First-principles data

## VRuNiGa (I-4m2, No. 119), (100) facet, 7.6 Å thick
r2SCAN meta-GGA results
work function: 4.7 eV

## Ta2TiNb12 (I4/m, No. 87)
SevenNet-0 (machine-learned potential) results
ΔHf: 0.0 eV atom⁻¹

## In3Se2S2 (C2/m), (010) surface, 5.8 Å film
r2SCAN meta-GGA results
calculated band-gap energy: 0.0 eV

## YWO4 (Cmmm, No. 65), (010) facet, 10.3 Å thick
HSE06 hybrid DFT results
DOS near EF (about ±0.2 eV): 0.233 states/eV per atom